Computed values

OH-terminated amorphous Al₂O₃ (7.2 OH nm⁻²), reaction Ru(tmm)(CO)3 → Ru(tmm)(CO)2* + CO (Ru(tmm)(CO)3 = tricarbonyl(trimethylenemethane)ruthenium) at a full inhibitor layer of bis(dimethylamino)dimethylsilane (bound by SiMe2(NMe2)2 + H* → SiC4H12N* + C2H7N; 1.8 per nm²), 1.11 nm² supercell, gas pressure 10 Pa
functional: transition-state theory on ωB97M-V//r2SCAN+rVV10
remark: not checked against measurements; from a constrained structure, not a true saddle; one patch of a glass that a learned potential made; the slab has a lower form; with estimated vibrations
base-10 logarithm of the per-site net rate in s⁻¹ at 150 °C, assuming no competing reactions: -21.7
base-10 logarithm of the per-site net rate in s⁻¹ at 250 °C, assuming no competing reactions: -17.6
base-10 logarithm of the per-site net rate in s⁻¹ at 350 °C, assuming no competing reactions: -14.8

amorphous SiO2 with 4.1 OH per nm², reaction O-[C3H9Si]* + AlCl3 → O-AlCl2* + [C3H9Si]Cl at a full inhibitor layer of (dimethylamino)trimethylsilane (bound by SiMe3(NMe2) + H* → SiC3H9* + C2H7N; 2.8 per nm²), 1.45 nm² cell, gas at 10 Pa
functional: transition-state theory on rev-vdW-DF2//r2SCAN+rVV10
remark: not checked against measurements; one patch of a glass that a learned potential made; the slab has a lower form; with estimated vibrations
base-10 logarithm of the per-site net rate in s⁻¹ at 150 °C, assuming no competing reactions: -6.8
base-10 logarithm of the per-site net rate in s⁻¹ at 250 °C, assuming no competing reactions: -5.6
base-10 logarithm of the per-site net rate in s⁻¹ at 350 °C, assuming no competing reactions: -4.9

clean (0001) surface of ruthenium, reaction [C4H8S]H* + RuO4 → [C4H8S]ORuO2(OH)* at a full inhibitor layer of butanethiol (bound by BuSH → C4H9S* + ½ H2; 5.7 per nm²), 1.57 nm² supercell, gas pressure 10 Pa
functional: transition-state theory on optB88-vdW//r2SCAN+rVV10
remark: not checked against measurements; each molecule is taken to wait as the bound ion; the adsorbed precursor is ionized, so this holds only at about one per cell; with estimated vibrations
base-10 logarithm of the per-site net rate in s⁻¹ at 150 °C, assuming no competing reactions: -3.8
base-10 logarithm of the per-site net rate in s⁻¹ at 250 °C, assuming no competing reactions: -1.8
base-10 logarithm of the per-site net rate in s⁻¹ at 350 °C, assuming no competing reactions: -1.4

a-Si₃N₄ with 4.3 NH₂/nm² and 4.3 NH/nm², reaction Si(OH)(OtBu)3 → C12H27O4Si* + H* (by O-H scission, opening one of the surface's Si-N bonds; Si(OH)(OtBu)3 = tris(tert-butoxy)(hydroxy)silane), 1.16 nm² supercell, gas pressure 10 Pa
functional: transition-state theory on r2SCAN+rVV10
remark: this method missed its lab check on sticking probabilities; a lower path may exist; crowded by its periodic images; its edge-sharing tetrahedra may be unusually reactive; one patch of a glass that a learned potential made; the product can fall back, so it assumes a further step that takes 1 s; the slab has a lower form
base-10 logarithm of the per-site net rate in s⁻¹ at 150 °C, assuming no competing reactions: 1.9
base-10 logarithm of the per-site net rate in s⁻¹ at 250 °C, assuming no competing reactions: 0.6
base-10 logarithm of the per-site net rate in s⁻¹ at 350 °C, assuming no competing reactions: -2.0
base-10 logarithm of the per-site net rate in s⁻¹ at 450 °C, assuming no competing reactions: -4.0

bare Mo(110), reaction Mo(CO)6 → Mo(CO)5* + CO* at a full inhibitor layer of 2,2,6,6-tetramethyl-3,5-heptanedione (enol) (bound by Hthd → C11H19O2* + ½ H2; 1.3 per nm²), 1.54 nm² cell, gas at 10 Pa
functional: transition-state theory on optB88-vdW//r2SCAN+rVV10
remark: not checked against measurements; from a constrained structure, not a true saddle; the rate leaves out the wait in a deeper state, so may be far too fast; the top may be a constrained point on the way into the layer; with estimated vibrations
base-10 logarithm of the per-site net rate in s⁻¹ at 150 °C, assuming no competing reactions: 3.5
base-10 logarithm of the per-site net rate in s⁻¹ at 250 °C, assuming no competing reactions: 2.5
base-10 logarithm of the per-site net rate in s⁻¹ at 350 °C, assuming no competing reactions: 1.9

bare TiN(100), reaction [C6H6N]* + MoOCl4 → Cl* + [C6H6N]MoOCl3 at a full inhibitor layer of aniline (bound by aniline → C6H6N* + ½ H2; 4.5 per nm²), 1.78 nm² cell, gas at 10 Pa
functional: transition-state theory on rev-vdW-DF2//r2SCAN+rVV10
remark: not checked against measurements; an unconfirmed saddle; its electronic state is in doubt; other bonds change too; the adsorbed precursor is ionized, so this holds only at about one per cell; with estimated vibrations
base-10 logarithm of the per-site net rate in s⁻¹ at 250 °C, assuming no competing reactions: -3.2
base-10 logarithm of the per-site net rate in s⁻¹ at 400 °C, assuming no competing reactions: -2.9
base-10 logarithm of the per-site net rate in s⁻¹ at 550 °C, assuming no competing reactions: -2.7

amorphous HfO2 with 6.7 OH per nm², reaction O-H* + Hf(MeCp)2Me(OMe) → O-Hf(MeCp)2(OMe)* + CH4 (Hf(MeCp)2Me(OMe) = methoxo(methyl)bis(methylcyclopentadienyl)hafnium) at a full inhibitor layer of aniline (bound by aniline + OH* → C6H6N* + H2O; 4.2 per nm²), 1.19 nm² cell, gas at 10 Pa
functional: transition-state theory on HSE06-D3(BJ)//r2SCAN+rVV10
remark: not checked against measurements; a surface atom is drawn up, over an unknown barrier; from a constrained structure, not a true saddle; one patch of a glass that a learned potential made; the final products' energy is unknown; with estimated vibrations
base-10 logarithm of the per-site net rate in s⁻¹ at 150 °C, assuming no competing reactions: -40.2
base-10 logarithm of the per-site net rate in s⁻¹ at 250 °C, assuming no competing reactions: -33.5
base-10 logarithm of the per-site net rate in s⁻¹ at 350 °C, assuming no competing reactions: -28.9

Si(100)-(2×1), with one H on each dimer atom, reaction HfCp2Me2 → Hf(C5H5)2Me* + Me* (opening one of the surface's Si-Si bonds; HfCp2Me2 = bis(cyclopentadienyl)dimethylhafnium), 1.18 nm² cell, gas at 10 Pa
functional: transition-state theory on ωB97M-V//r2SCAN+rVV10
remark: r2SCAN+rVV10 missed its lab check on sticking probabilities; a lower path may exist; with estimated vibrations
base-10 logarithm of the per-site net rate in s⁻¹ at 150 °C, assuming no competing reactions: -21.9
base-10 logarithm of the per-site net rate in s⁻¹ at 250 °C, assuming no competing reactions: -18.1
base-10 logarithm of the per-site net rate in s⁻¹ at 350 °C, assuming no competing reactions: -15.6
base-10 logarithm of the per-site net rate in s⁻¹ at 450 °C, assuming no competing reactions: -13.7

bare W(110), reaction HfCp(NMe2)3 → Hf(C5H5)(NMe2)2* + NMe2* (HfCp(NMe2)3 = (cyclopentadienyl)tris(dimethylamido)hafnium) at a full inhibitor layer of ethanol (bound by EtOH → C2H5O* + ½ H2; 6.7 per nm²), 1.48 nm² cell, gas at 10 Pa
functional: transition-state theory on r2SCAN+rVV10
remark: not checked against measurements; from a constrained structure, not a true saddle; the final products' energy is unknown; the inhibitors move aside, over an unknown barrier; with estimated vibrations
base-10 logarithm of the per-site net rate in s⁻¹ at 150 °C, assuming no competing reactions: -59.4
base-10 logarithm of the per-site net rate in s⁻¹ at 250 °C, assuming no competing reactions: -49.4
base-10 logarithm of the per-site net rate in s⁻¹ at 350 °C, assuming no competing reactions: -42.6

clean (111) surface of copper, reaction [C4H9S]* + HfCp(NMe2)3 → NMe2* + [C4H9S]Hf(C5H5)(NMe2)2 (HfCp(NMe2)3 = (cyclopentadienyl)tris(dimethylamido)hafnium) at a full inhibitor layer of butanethiol (bound by BuSH → C4H9S* + ½ H2; 6.1 per nm²), less one molecule per cell,, 1.48 nm² supercell, gas pressure 10 Pa
functional: transition-state theory on r2SCAN+rVV10
remark: not checked against measurements; a surface atom is drawn up, over an unknown barrier; an inhibitor lifts off the surface, over an unknown barrier; from a constrained structure, not a true saddle; the final products' energy is unknown; with estimated vibrations
base-10 logarithm of the per-site net rate in s⁻¹ at 150 °C, assuming no competing reactions: -35.7
base-10 logarithm of the per-site net rate in s⁻¹ at 250 °C, assuming no competing reactions: -29.4
base-10 logarithm of the per-site net rate in s⁻¹ at 350 °C, assuming no competing reactions: -25.1